Task: estimate the harmonic transition-state theory on RPBE//rev-vdW-DF2 result for the reaction H2O* + O* → 2 OH* on Ir(111).
Answer: 200 °C forward rate constant per site at unit coverages, log10(k/s⁻¹) 5.8, 300 °C forward rate constant per site at unit coverages, log10(k/s⁻¹) 6.9 and 400 °C forward rate constant per site at unit coverages, log10(k/s⁻¹) 7.7

Q: What does harmonic transition-state theory on RPBE//rev-vdW-DF2 give for the reaction Ta((CH3)3CNH)N* → TaN* + (CH3)3CNH* on N-terminated ε-TaN(10-11) (remark: an earlier saddle may be higher)?
A: The log10(kf/s⁻¹) at 200 °C is 6.3, the log10(kf/s⁻¹) at 300 °C is 7.6, the log10(kf/s⁻¹) at 400 °C is 8.4 and the log10 of the backward rate constant in site⁻¹ s⁻¹ at 300 °C and unit coverages is 6.7.